Computed values

Task: estimate the HSE06+D3(BJ) result for As$_4$Se$_2$S$_3$ in #15 (-2.4% uniaxial deformation along [100]).
Answer: onset of strong absorption (10 per μm) 2.145 eV, reflectance at 589 nm 33.61 %, refractive index at 589 nm 3.717, refractive index at 193 nm 2.075 and extinction coefficient at 193 nm 1.877

Task: estimate the HSE06 result for In$_2$Ga$_2$P$_2$AsSb in #5.
Answer: computed smallest direct gap 0.931 eV

Task: estimate the SCAN result for the W-Ru-Co compound W$_2$RuCo$_3$ in #166 (remark: doubtful: it includes the strain energy of another functional's geometry).
Answer: energy of formation 0.1 eV per atom

Q: What does HSE06+BSE give for the yttrium zinc tin oxide Y$_2$ZnSnO$_6$ in #12?
A: The reflectance at 589 nm is 12.45 % and the refractive index at 589 nm is 2.091.

Q: What does MACE-MPA-0 (machine-learned potential) give for the scandium zinc arsenide ScZn$_4$As$_2$ in #136?
A: The volume is 18 Å³ per atom.

Task: estimate the r2SCAN result for ordered Si$_{0.5}$Sn$_{0.5}$ in #82.
Answer: computed band gap 0.7 eV

Task: estimate the PBEsol+SOC result for UBiTe in P4/nmm (+3% biaxial strain in the (001) plane, other dimensions held).
Answer: density of states within about 0.2 eV of the Fermi level 1.877 states/eV per atom, largest spin moment on one atom 2.130 μB and largest orbital moment on one atom, in size 3.483 μB

Q: What does PET-MAD-S 1.6 (machine-learned potential) give for Sr$_4$In$_2$Hg$_6$Sn$_3$Ge$_5$ in #42 (remark: without LO-TO splitting)?
A: The top optical phonon is 199 cm⁻¹.

Q: What does BLYP give for Pt2Si3 in P-3m1?
A: The energy of formation is -0.2 eV per atom.

Q: What does HISS give for the Sc-Ag-Cu compound ScAgCu$_4$ in #216?
A: The computed band gap is 0.0 eV.

Q: What does HSE06 give for the barium manganese oxide BaMnO$_2$ in #152?
A: The computed band gap is 1.9 eV.

Task: estimate the r2SCAN result for the magnesium tin sulfide Mg$_2$SnS$_4$ in #121 (ε$_{biax}$ = +2.4% in the (100) plane).
Answer: energy relative to the unstrained cell 3.363 meV/atom and mean in-plane stress, positive in tension 0.888 GPa

Task: estimate the MACE-MPA-0 (machine-learned potential) result for IrCo5Ag2 in Amm2 (remark: without LO-TO splitting).
Answer: top optical phonon 235 cm⁻¹

Task: estimate the MACE-MPA-0 (machine-learned potential) result for Mo2CrTaN4 in P-3m1.
Answer: energy of formation -0.6 eV per atom

Q: What does GLLB-SC give for InS in Pnnm (-3% uniaxial strain along [100])?
A: The hole mass (harmonic mean over directions) is 0.661 m_e.

Task: estimate the PET-OMat-S (machine-learned potential) result for the Nb-Ni-Al compound NbNi$_2$Al$_3$ in #123.
Answer: volume 14 Å³ per atom

Q: What does PBEsol give for the Ca-La-Ir-Zn compound CaLaIrZn in #38 (-1.5% uniaxial deformation along [001])?
A: The volume is 24 Å³ per atom.

Task: estimate the r2SCAN+D3(BJ) result for C$_6$Br$_4$O$_6$Ru$_2$ in #12.
Answer: computed smallest direct gap 2.623 eV

Task: estimate the PBEsol result for the Sc-Hf-Mn compound ScHfMn$_4$ in #123.
Answer: density 9.007 g/cm³, mean distance to the nearest neighbour 2.459 Å, lattice constant a 2.818 Å, lattice constant c 10.29 Å and mean distance from the Hf site to its 14 nearest neighbours 2.867 Å

Task: estimate the r2SCAN+D3(BJ) result for ReTi$_2$S$_2$Se$_4$ in #156.
Answer: volume 21 Å³ per atom

Task: estimate the PBE+U result for GdMn5P3 in Cmcm.
Answer: computed gap between filled and empty bands at the mesh's k-points, which can be wider than the band gap (0 if under 0.1 eV) 0.00 eV

Task: estimate the PBEsol result for Ti3Se4 in C2/m (remark: doubtful).
Answer: largest spin moment on one atom 0.139 μB

Q: What does r2SCAN+D4 give for C$_{20}$H$_{13}$Br$_2$P in #2 (remark: doubtful: it includes the strain energy of another functional's geometry)?
A: The energy of formation is 0.0 eV per atom.

Task: estimate the AK13 result for the francium potassium manganese fluoride FrKMnF$_5$ in #47 ([001], [100] shear strain component = +1.8%).
Answer: largest spin moment on one atom 3.788 μB